First-principles data

According to r2SCAN meta-GGA, KN2O6Rb (C2/c) has an energy separation between the two highest valence bands of 0.03 eV.
According to r2SCAN meta-GGA, NiIrP (F-43m) has an avg. Bader vol. (Ni) of 10.3 Å³, an avg. Bader vol. (Ir) of 17.4 Å³ and an avg. Bader vol. (P) of 11.4 Å³.
According to r²SCAN+rVV10 shifted to the HSE06 gap, Li3Sc2PuTe6 (C2/m) has a static index of refraction (electronic only) of 2.94, an electronic contribution to the dielectric constant of 8.64, an optical constant n at 589 nm of 3.68, a long-wavelength Δn of 0.262, a Δn(589 nm) of 0.807 and a direct-transition absorption onset at α = 1 × 10⁴ cm⁻¹ of 1.60 eV.
At the r²SCAN+rVV10 level, triclinic C<sub>16</sub>H<sub>20</sub>CoN<sub>14</sub> (P-1) shows an avg. Bader vol. (Co) of 9.5 Å³, an avg. Bader vol. (C) of 7.4 Å³, an avg. Bader vol. (N) of 15.4 Å³ and an avg. Bader vol. (H) of 5.3 Å³.